{"compound": "TaNb2VO10", "space_group": "Pm", "system": "-2% uniaxial strain along [010]", "method": "PET-MAD-S 1.6 (machine-learned potential)", "energy relative to the unstrained cell [meV/atom]": 3.649, "uniaxial stress, positive in tension [GPa]": -4.280}
{"compound": "ordered Cd0.5Zn0.5Se", "space_group": "R3m", "system": "+1% biaxial strain in the (0001) plane", "method": "vdW-DF-cx", "energy relative to the unstrained cell [meV/atom]": 1.500, "mean in-plane stress, positive in tension [GPa]": 0.945}
{"compound": "W2Mo2S7Se", "space_group": "Cm", "system": "-2.4% biaxial strain in the (100) plane", "method": "PET-OMat-S+D3(BJ) (machine-learned potential)", "energy relative to the unstrained cell [meV/atom]": 17.16, "mean in-plane stress, positive in tension [GPa]": -6.688}
{"compound": "TlScS2", "space_group": "P63/mmc", "system": "+2% biaxial strain in the (0001) plane, other dimensions held", "method": "DFT-LDA", "energy relative to the unstrained cell [meV/atom]": 7.418, "mean in-plane stress, positive in tension [GPa]": 2.653}
{"compound": "ordered Cd0.25Hg0.5Zn0.25Te", "space_group": "Pmm2", "system": "+1.2% uniaxial strain along [001]", "method": "MACE-MPA-0+D3(BJ) (machine-learned potential)", "energy relative to the unstrained cell [meV/atom]": 0.311, "uniaxial stress, positive in tension [GPa]": 0.257}
{"compound": "Cr3Si-type Nb3Rh", "system": "+1.5% uniaxial strain along [110]", "method": "PET-OMAD-S (machine-learned potential)", "energy relative to the unstrained cell [meV/atom]": 2.016, "uniaxial stress, positive in tension [GPa]": 2.579}
{"compound": "YSc2N3", "space_group": "P-3m1", "system": "-1% uniaxial strain along [0001]", "method": "DFT (PBE)", "energy relative to the unstrained cell [meV/atom]": 1.412, "uniaxial stress, positive in tension [GPa]": -3.467}
{"compound": "ordered Ba0.5Ca0.5TiO3", "space_group": "P4/mmm", "system": "+2% uniaxial strain along [001]", "method": "r2SCAN+SOC", "energy relative to the unstrained cell [meV/atom]": 4.002, "uniaxial stress, positive in tension [GPa]": 5.164}
{"compound": "ZrTa8AlC6", "space_group": "P-6m2", "system": "+0.8% biaxial strain in the (0001) plane", "method": "SevenNet-l3i5 (machine-learned potential)", "energy relative to the unstrained cell [meV/atom]": 1.740, "mean in-plane stress, positive in tension [GPa]": 2.569}
{"compound": "SnSiO4", "space_group": "Cmmm", "system": "+2% biaxial strain in the (001) plane", "method": "CHGNet 0.3.0 (machine-learned potential)", "energy relative to the unstrained cell [meV/atom]": 8.341, "mean in-plane stress, positive in tension [GPa]": 6.085}
{"compound": "MgTiGeO5", "space_group": "Amm2", "system": "+3% biaxial strain in the (100) plane", "method": "rigid-ion Morse (force field)", "energy relative to the unstrained cell [meV/atom]": 21.30, "mean in-plane stress, positive in tension [GPa]": 9.592}
{"compound": "TiSi3O8", "space_group": "Cmmm", "system": "-1.6% biaxial strain in the (100) plane", "method": "PET-OMAD-S (machine-learned potential)", "energy relative to the unstrained cell [meV/atom]": 9.321, "mean in-plane stress, positive in tension [GPa]": -11.38}
{"compound": "rhombohedral BiAlO3", "space_group": "R3c", "system": "-2% biaxial strain in the (0001) plane", "method": "CHGNet 0.3.0+D3(BJ) (machine-learned potential)", "energy relative to the unstrained cell [meV/atom]": 6.507, "mean in-plane stress, positive in tension [GPa]": -5.132}
{"compound": "WMoS4", "space_group": "P-6m2", "system": "+2% biaxial strain in the (0001) plane", "method": "GFN1-xTB (tight binding)", "energy relative to the unstrained cell [meV/atom]": 8.922, "mean in-plane stress, positive in tension [GPa]": 3.989}
{"compound": "ordered MnZr0.5Ti0.5O3", "space_group": "R3", "system": "+1% uniaxial strain along [1-100]", "method": "rigid-ion Morse (force field)", "energy relative to the unstrained cell [meV/atom]": 0.797, "uniaxial stress, positive in tension [GPa]": 2.111}
{"compound": "Li4Cl3Br", "space_group": "C2/m", "system": "+2.4% biaxial strain in the (010) plane", "method": "PET-OMat-S+D3(BJ) (machine-learned potential)", "energy relative to the unstrained cell [meV/atom]": 4.346, "mean in-plane stress, positive in tension [GPa]": 1.695}